Formula; Symmetry; Case; Functional; Remark; Result
I-42m NiSi3P4(102) on P3121 AlAsO4(01-12); -; -; r²SCAN+rVV10 with HSE06 band edges; -; "valence offset (film less substrate) 3.70 eV; conduction offset (film less substrate) -1.62 eV"
MoTe₂(0001) [P6₃/mmc]/RuP₂(001) [Pnnm] junction; -; -; r²SCAN+rVV10; -; "work of separation 0.883 J/m²; shortest distance across 2.66 Å; interface dipole -0.606 eV"
hexagonal In₂SrP₂; P6₃/mmc; (101̄0) face; r²SCAN+rVV10; -; work function 3.28 eV
LaMg(111) [Pm3̄m]/HfO₂(111) [Fm3̄m] junction, coincidence cell 3; -; -; r²SCAN+rVV10; this method failed a lab check: work of separation; work of separation 1.01 J/m²
NiAs-type IrSb; -; -; r²SCAN+rVV10; -; "shear modulus 70 GPa; Young's modulus 186 GPa"
bilayer with GeS on top of MoTeS; -; -; r²SCAN+rVV10; -; "binding energy 19.2 meV/Å²; spacing 3.20 Å; interface dipole -0.128 eV"
bilayer with GaSe on top of SbI₃; -; -; r²SCAN+rVV10 with HSE06 band edges; -; electron barrier from the lower sheet into the upper 0.673 eV
F-43m BeS(110) on P213 ZrOS(100), fit 2; -; -; r²SCAN+rVV10 with HSE06 band edges; -; "valence offset (film less substrate) -0.0796 eV; conduction offset (film less substrate) 0.517 eV"
ZnTe(110) [F4̄3m] on NaScO₂(101̄4) [R3̄m]; -; -; r²SCAN+rVV10 with HSE06 band edges; -; "valence offset (film less substrate) 1.70 eV; conduction offset (film less substrate) -2.06 eV"
AcH₂(111) [Fm3̄m]/HfSe₂(0001) [P3̄m1] junction; -; -; r²SCAN+rVV10; this method failed a lab check: work of separation; work of separation 1.25 J/m²
I4/mmm Ba2ZrO4(001) on P63/mmc MoTe2(0001); -; -; r²SCAN+rVV10; -; "work of separation 0.396 J/m²; shortest distance across 3.66 Å; interface dipole -0.771 eV"
In₀.₅₆₂₅Ga₀.₄₃₇₅As/In₀.₇₅Al₀.₂₅As₀.₉₃₇₅P₀.₀₆₂₅ interface (substrate: In₀.₆₂₅Al₀.₃₇₅As(001)); -; -; HSE06 with spin–orbit coupling; -; "electron barrier from the first layer into the second 0.240 eV; hole barrier from the first layer into the second 0.144 eV; theoretical first layer's gap 0.540 eV; theoretical second layer's gap 0.924 eV"